HSE06 on r²SCAN geometries run on In2O3 (Ia-3) with Pb on 3.12% of the In sites (9.5×10²⁰ cm⁻³), periodic array of neutral dopants, site beside 6 O, at the undoped r2SCAN lattice, site symmetry 2, no spin-orbit coupling (remark: not checked against measurements; another form is close in energy, and other methods may prefer it; its carriers are neither clearly free nor bound) finished: mean energy of the majority-spin Pb s level in the conduction band (above the valence band edge) = 2.70 eV, bottom of the majority-spin Pb s level in the conduction band (above the valence band edge) = 2.69 eV, top of the majority-spin Pb s level in the conduction band (above the valence band edge) = 2.70 eV, filling of the majority-spin Pb s level in the conduction band = 100 %, share on Pb of the majority-spin Pb s level in the conduction band = 31 %